Simulation summary

Within TASK, In on Hf's site near the interface of amorphous HfO2 on amorphous InGaZn4O7 (2.6 Å into the amorphous HfO2 from interface 1, at a site bonded to 7 O) (remark: one site in one model; includes a wider rearrangement of the stack; involves a charge at which the stack's own anions bond to each other; the same calculation in HSE06 missed its lab check) is found to have an effective correlation energy U (charge 0) of -0.17 eV.
Within DFT (r2SCAN), a vacant Si site near the interface of SiO2 on 4H-SiC(11-20) (on the 4H-SiC side, 2.3 Å from interface 1, site with 4 C nearest neighbors) (remark: one site in one model; the defect moves or rebonds away from this site; its rebonding leaves an atom further out short of a bond; a broken-symmetry spin state; the same calculation in HSE06 missed its lab check) is found to have an effective correlation energy U (charge +1) of 0.74 eV and an effective correlation energy U (charge 0) of 0.33 eV.
interstitial oxygen near the interface between HfSiO4 and Si(001) (0.8 Å into the Si from interface 2, the lower (001) face of Si against HfSiO4, bonded to 2 Si at charge 0, bonded to 1 Hf + 1 Si at charge -2) was studied in HISS (remark: one site in one model; includes a wider rearrangement of the stack; the defect moves or rebonds away from this site; its depth differs with its charge; the same calculation in HSE06 missed its lab check), where its effective correlation energy U (charge -1) equals -2.69 eV.